First-principles data

[mBEEF] Li4BaAs2 (space group R-3m, no. 166) (remark: doubtful: it includes the strain energy of another functional's geometry): energy of formation = -0.98 eV/atom
[DFT-HSE06] (100) Tl2ZnF4 surface (space group I4/mmm, no. 139), film thickness 10.3 Å: electron affinity = 2.59 eV
[DFT-HSE06] Mg7BeC16 (space group Immm, no. 71), well-separated dopants: calculated widest gap near the Fermi level = 3.584 eV, calculated gap between filled and empty levels = 3.584 eV, interaction energy of the pair (negative for attraction) = 1.580 eV
[r2SCAN+rVV10] MgScCu2Ga2 (space group P-3m1, no. 164): density of states within about 0.4 eV of the Fermi level = 0.397 states/eV per atom